{"formula": "monoclinic IGZO (InGaZnO4)", "sg": "P2/m", "case": "Zn_Ga-Sn_In associate, ordered cations, ground-state configuration in each charge state", "xc": "HSEsol", "remark": "not checked against measurements", "minimum principal component of the elastic dipole tensor for q = 0 (positive = expansive) [eV]": -0.3, "median of the three elastic dipole tensor eigenvalues for the defect with charge 0 (positive when the crystal tends to expand) [eV]": 1.0, "largest principal value of the elastic dipole tensor in charge state 0 (positive for lattice expansion) [eV]": 2.4}
{"formula": "MeCHO adsorbed on amorphous SiO2 with 4.1 OH per nm²", "case": "coverage 0.69 per nm², intact", "xc": "rev-vdW-DF2//r2SCAN+rVV10", "remark": "the same calculation in r2SCAN+rVV10 missed its lab check; one small patch, and a learned potential made the glass; the surface is metastable, as it has a lower form; at best metastable, as a reacted form is lower in r2SCAN+rVV10", "E_ads (negative for stable adsorption) [eV]": -0.96}